DFT results

When RuMg2La in Pnma is calculated with DFT-r2SCAN, the ε′(633 nm) is 4.6 and the absorptive part ε_2 of the complex permittivity for 633 nm light is 19. We ran DFT-HSE06 on ReNa3Rb2O6 in C2/m and found that its calculated bandgap is 3.55 eV. We ran DFT-r2SCAN on Ni21U2B6 in Fm-3m and found that its bare intraband plasma frequency ħω_p is 2.40 eV, its −Re(ε)/Im(ε) at a wavelength of 633 nm is 0.09, its fraction of incident sunlight absorbed by an opaque specimen is 39 %, its daylight transmittance of a 10 nm film is 19 % and its absorptive part ε_2 of the interband dielectric function averaged from 800 to 2500 nm is 52. When TaV2Ir in P42/mmc is calculated with DFT-r2SCAN, the density of states at the Fermi level is 0.51 per eV per atom.